According to DFT (r2SCAN), an O atom (bonded to 2 In and 1 Ga; 3.40 Å from the defect) at interstitial H (charge -1; as H on metal; nearest metals Ga at 1.5 Å, Ga at 3.6 Å, Ga at 3.6 Å and Zn at 3.9 Å) in a-InGaZnO4 at a low density of 4.75 g/cm³ (remark: not checked against measurements; a learned potential made the glass; usually not the lowest form at this charge; without the cell's charged background, about 0.2 eV higher per unit of positive charge; with the core hole its sign may differ) has a ΔE_B(O 1s, initial state) with respect to the pristine-film O average of 0.18 eV and a ΔE_B(O 1s, initial state) with respect to the same site in the defect-free cell of -0.08 eV.